Simulation summary

Q: What does TM give for neutral Li_i in Al4BaO8Sr [Imm2, #44] (28-atom simulation cell, with respect to the elemental phases) (remark: doubtful: it includes the strain energy of another functional's geometry)?
A: The E_form is 1.45 eV.

Task: estimate the LDA result for a sheet of CdSbI [P21/m] (1 layer).
Answer: electron affinity χ 4.87 eV

Q: What does LDA give for Ni_Pt in AlGaPt2Sr [I-4m2, #119] (sublattice concentration 1/10)?
A: The average DOS within approximately ±0.4 eV of the Fermi level is 0.479 states/eV per atom.

Task: estimate the HSE06 result for the (110) surface of Ni5CuAl4 [P4/mmm] (8.1 Å film) (remark: doubtful: it includes the strain energy of another functional's geometry).
Answer: E_surf 1.75 J/m^2

Task: estimate the r2SCAN+rVV10 result for Sb substituting for Se in SrGa2Se2Te2 [Cccm] (1 in 8) (remark: doubtful: it includes the strain energy of another functional's geometry).
Answer: substitutional energy 2.26 eV

Task: estimate the r²SCAN result for AgAu6In3 [P2_1/m, #11].
Answer: shortest interatomic contact 2.742 Å

Q: What does SevenNet-0 (machine-learned potential) give for CrMo2N4Ru [P3m1, #156] (remark: doubtful: the cell is unstable against strain in DFT)?
A: The bulk modulus B is 342 GPa.

Task: estimate the GGA-PBEsol result for the AgAl6Cu2Ni(11-20) surface [P3m1, #156] (6.2 Å thick) (remark: doubtful).
Answer: average DOS within approximately ±0.2 eV of the Fermi level 0.371 states/eV per atom

Task: estimate the HSE06 result for the CoNi2Zn(100) surface [I4/mmm, #139] (5.3 Å thick) (remark: doubtful: it includes the strain energy of another functional's geometry).
Answer: E_surf 1.38 J/m^2

Task: estimate the r²SCAN result for CuCoAs [P4/nmm].
Answer: average DOS within approximately ±0.4 eV of the Fermi level 0.576 states/eV per atom, electron spin polarization in an energy window around EF 21.75 % and maximum site-projected spin moment 0.600 μB

Task: estimate the HSE06 result for neutral Zr_i in IrSb2Zr6 [P31m, #157] (periodic cell with 27 atoms).
Answer: average DOS within approximately ±0.4 eV of the Fermi level 0.557 states/eV per atom

Task: estimate the HSE06 result for Rh8Ni [I4/mmm] (remark: doubtful: it includes the strain energy of another functional's geometry).
Answer: E_f 0.07 eV per atom